Task: estimate the r2SCAN with semicore states result for an O atom (bonded to 2 In and 2 Zn at 2.02 to 2.31 Å) in amorphous ternary oxide containing indium and zinc in a mole ratio of 1 to 3 (quenched structure 6, no defects) (remark: such values missed their lab check; a learned potential made the glass).
Answer: ¹⁷O quadrupole coupling constant (C_Q) 3.78 MHz

Task: estimate the HSE06 on r2SCAN geometries result for an O atom (bonded to 2 Ga and 1 Zn; 3.48 Å from the defect) at an O vacancy (charge 0; the missing O was bonded to 2 Ga and 2 Zn; nearest metals Zn at 1.6 Å, Zn at 1.6 Å, Ga at 1.9 Å, Ga at 2.5 Å and Ga at 3.5 Å) in amorphous ternary oxide containing gallium and zinc in a mole ratio of 2 to 1 (remark: such values missed their lab check; a learned potential made the glass).
Answer: ¹⁷O quadrupole coupling constant (C_Q) 5.34 MHz